Simulation summary

θ-CuAl2(001) (Al-terminated)/WC-type TaN(0001) (Ta-terminated) CSL interface with W in place of Cu, most favorable segregation site, 1 solute per 1.08 nm², supercell with 3:15 surface cells, rotation angle 15°, in-plane strains in TaN of 0.1% and -3.7% / r2SCAN meta-GGA (remark: an idealized interface, with no sites tried inside the TaN) / distance from the W solute to the nearest Al atom 2.57 Å / distance from the W solute to the nearest Cu atom 2.60 Å / Bader charge on the W solute atom -2.60 e / Voronoi volume of the W solute 14.1 Å3
W substituting for Sc at the coincidence interface of Al3Sc(111) with two sheets of graphene, most stable site, one solute atom per 0.87 nm², matched at 3:16 surface cells, rotated by 30°, graphene strained by 1.8% and 1.8% / r2SCAN+rVV10 (remark: an idealized interface, with no sites tried inside the graphene) / distance from the W solute to the nearest Al atom 2.61 Å / Bader charge on the W solute atom -2.61 e / Voronoi volume of the W solute 18.8 Å3